Calculated properties

Task: estimate the DFT-HSE06 result for Ni4 Pd3 Pt1 (I4/mmm).
Answer: calculated band-gap energy 0.00 eV

Q: What does DFT-r2SCAN give for Hf2TiFe (Imm2)?
A: The calculated E<sub>g</sub> (with SOC) is 0.00 eV.

Q: What does r2SCAN+rVV10 give for NbSeF9 (R3)?
A: The E<sub>f</sub> is -2.68 eV per atom.

Task: estimate the r2SCAN+rVV10 result for C<sub>16</sub>H<sub>15</sub> (P-1).
Answer: number of 2p electrons per carbon atom in filled states 3.1, barycentre of the filled part of the C 2p band referenced to the valence band edge E<sub>v</sub> -6.14 eV, number of 1s electrons per hydrogen atom in filled states 0.7 and barycentre of the filled part of the H 1s band referenced to the valence band edge E<sub>v</sub> -6.23 eV